Computed values

Task: estimate the r2SCAN result for a Pb atom occupying a Bi lattice site in tetragonal scheelite bismuth vanadate (space group I41/a) (on 1 of 4 sublattice sites) (remark: doubtful: it includes the strain energy of another functional's geometry).
Answer: substitution energy 1.15 eV

Q: What does PBE give for a N atom occupying an O lattice site (site 3 of 4) in orthorhombic lanthanum tantalate (on 1 of 16 sublattice sites)?
A: The substitution energy is 5.58 eV.

Q: What does SevenNet-0 (machine-learned potential) give for Cd substituting for In in InAl3O6 (space group R3) (1 in 4)?
A: The substitution energy is 2.00 eV.

Q: What does MACE-MPA-0 (machine-learned potential) give for Ga substituting for Al in theta-Al2Cu (space group I4/mcm) (1 in 16)?
A: The substitution energy is 0.11 eV.